reaction MoH2Cp2* → MoH2(Cp)* + (Cp)* on Mo(110) precovered with 10.3 CO per nm², 1.75 nm² cell by rev-vdW-DF2 (remark: the saddle has no imaginary mode on a rigid slab) -> Mo-C bond length in the transition state (breaking bond) 2.51 Å, q_Bader(ads) at the TS -0.49 e, ZPVE correction to the forward barrier height 0.00 eV